| Compound | Space group | Theory | Result |
|---|---|---|---|
| TaNbC | P3m1 | DFT-r2SCAN | bulk elastic modulus 253 GPa |
| Hf3Rh2Zn3 | P-62m, No. 189 | DFT-r2SCAN | worst-axis ρ_0λ 21.7 ×10⁻¹⁶ Ω m² |
| Hf5Ti2In5 | C2/m, No. 12 | DFT-r2SCAN | average Bader charge of Hf 0.60 e; average Bader charge of Ti 0.78 e; average Bader charge of In -0.86 e |
| Y6NpO12 | R-3, No. 148 | DFT-r2SCAN | energy separation to the next valence band of the same spin 0.44 eV; energy offset to the valence-band maximum of the other spin channel 0.45 eV |